First-principles data

When Ti2NbPd [Fm-3m] is calculated with SevenNet-0 (machine-learned potential), the longitudinal speed of sound in a polycrystal is 4.597 km/s, the transverse speed of sound in a polycrystal is 0.910 km/s and the elastic Debye temperature is 121.7 K. We ran HISS on Al4InP4Sb [I-4, #82] and found that its longitudinal speed of sound in a polycrystal is 6.544 km/s, its transverse speed of sound in a polycrystal is 3.715 km/s and its elastic Debye temperature is 434.1 K. We ran GGA-PBEsol on Ta8AlGaGe2 [P422, #89] and found that its longitudinal speed of sound in a polycrystal is 5.100 km/s, its transverse speed of sound in a polycrystal is 2.917 km/s and its elastic Debye temperature is 378.7 K. When InAl3N4 [Pm, #6] is calculated with GGA-PBEsol, the longitudinal speed of sound in a polycrystal is 8.305 km/s, the transverse speed of sound in a polycrystal is 4.622 km/s and the elastic Debye temperature is 676.7 K. When In2Al3GaAs4Sb2 [Cm] is calculated with GGA-PBEsol, the longitudinal speed of sound in a polycrystal is 4.503 km/s, the transverse speed of sound in a polycrystal is 2.496 km/s and the elastic Debye temperature is 277.6 K. When lithium rubidium sulphate [F-43m, #216] is calculated with SevenNet-0 (machine-learned potential), the longitudinal speed of sound in a polycrystal is 4.607 km/s, the transverse speed of sound in a polycrystal is 2.226 km/s and the elastic Debye temperature is 290.0 K. We ran GGA-PBEsol on Ba2AgAs [Fm-3m] and found that its longitudinal speed of sound in a polycrystal is 3.291 km/s, its transverse speed of sound in a polycrystal is 1.911 km/s and its elastic Debye temperature is 200.9 K. When AlPtCu4 [F-43m, #216] is calculated with EAM (force field), the longitudinal speed of sound in a polycrystal is 4.520 km/s, the transverse speed of sound in a polycrystal is 2.358 km/s and the elastic Debye temperature is 335.1 K. We ran GGA-PBEsol on Hf2SnBiSb2 [Cm, #8] and found that its longitudinal speed of sound in a polycrystal is 3.777 km/s, its transverse speed of sound in a polycrystal is 2.056 km/s and its elastic Debye temperature is 237.2 K. We ran GGA-PBEsol on Sr2OsRuFe2Si4 [C222, #21] (remark: not the ground state) and found that its longitudinal speed of sound in a polycrystal is 5.010 km/s, its transverse speed of sound in a polycrystal is 2.935 km/s and its elastic Debye temperature is 376.6 K. When Pt2RhAuZn2 [I4/mmm] is calculated with GGA-PBEsol, the longitudinal speed of sound in a polycrystal is 4.149 km/s, the transverse speed of sound in a polycrystal is 1.743 km/s and the elastic Debye temperature is 241.4 K. When BaAg2HfSeS3 [P1, #1] is calculated with GGA-PBEsol, the longitudinal speed of sound in a polycrystal is 3.002 km/s, the transverse speed of sound in a polycrystal is 1.393 km/s and the elastic Debye temperature is 160.3 K. We ran GGA-PBEsol on Mg8NiRh3 [C2/m] and found that its longitudinal speed of sound in a polycrystal is 5.162 km/s, its transverse speed of sound in a polycrystal is 3.058 km/s and its elastic Debye temperature is 393.9 K. When KSrHgSb [F-43m, #216] is calculated with PET-MAD-S 1.6 (machine-learned potential), the longitudinal speed of sound in a polycrystal is 2.848 km/s, the transverse speed of sound in a polycrystal is 1.621 km/s and the elastic Debye temperature is 166.6 K. We ran GGA-PBEsol on CrMo2Pd6Zn3 [Cmmm, #65] (remark: not the ground state) and found that its longitudinal speed of sound in a polycrystal is 5.311 km/s, its transverse speed of sound in a polycrystal is 2.849 km/s and its elastic Debye temperature is 392.1 K. When Nb2VIr [Ama2, #40] is calculated with HSE06, the longitudinal speed of sound in a polycrystal is 6.070 km/s, the transverse speed of sound in a polycrystal is 3.333 km/s and the elastic Debye temperature is 441.5 K. When BaCa3Pd [Pm-3m, #221] is calculated with LDA, the longitudinal speed of sound in a polycrystal is 3.591 km/s, the transverse speed of sound in a polycrystal is 1.885 km/s and the elastic Debye temperature is 191.3 K. When RhCuAl6 [Fm-3m, #225] is calculated with PET-OMAD-S (machine-learned potential), the longitudinal speed of sound in a polycrystal is 5.907 km/s, the transverse speed of sound in a polycrystal is 2.489 km/s and the elastic Debye temperature is 344.5 K. When Ta4Pd5Pt [Cmmm, #65] is calculated with GGA-PBEsol, the longitudinal speed of sound in a polycrystal is 4.697 km/s, the transverse speed of sound in a polycrystal is 2.385 km/s and the elastic Debye temperature is 318.7 K. When La4Al4SeS [C2/m, #12] is calculated with GGA-PBEsol, the longitudinal speed of sound in a polycrystal is 5.109 km/s, the transverse speed of sound in a polycrystal is 3.029 km/s and the elastic Debye temperature is 340.6 K. When Sn3PbGe4Si4 [P1, #1] is calculated with GGA-PBEsol, the longitudinal speed of sound in a polycrystal is 4.575 km/s, the transverse speed of sound in a polycrystal is 2.644 km/s and the elastic Debye temperature is 296.3 K. When CaPb3Ga4O10 [P1, #1] is calculated with GGA-PBEsol, the longitudinal speed of sound in a polycrystal is 4.809 km/s, the transverse speed of sound in a polycrystal is 2.461 km/s and the elastic Debye temperature is 347.2 K. We ran MACE-MPA-0 (machine-learned potential) on Mg2Sc6N [Fm-3m, #225] and found that its longitudinal speed of sound in a polycrystal is 5.879 km/s, its transverse speed of sound in a polycrystal is 3.018 km/s and its elastic Debye temperature is 362.0 K. When Nb6MoSn [Pm-3, #200] is calculated with HSE06, the longitudinal speed of sound in a polycrystal is 5.783 km/s, the transverse speed of sound in a polycrystal is 2.982 km/s and the elastic Debye temperature is 380.2 K.